{"formula": "substrate-free Hf0.5Zr0.5O2 film 6 cation layers thick, cut parallel to the (001) plane of the antipolar Pbca crystal", "case": "Miller indices w.r.t. a = 10.0, b = 5.2, c = 5.1 Å, alternating Hf/Zr planes, clean, 1 V_O and 2 Gd_Hf per 53 Å², subsurface dopants (cation layer 2)", "xc": "r²SCAN+rVV10", "remark": "not checked against measurements; includes a lasting rearrangement of the host", "dopant formation energy with bixbyite Gd2O3 as source and monoclinic HfO2 as sink [eV per Gd]": -0.313, "dopant-induced shift in the vacuum-level step ΔE_vac (dopant side minus far side) [eV]": 1.12}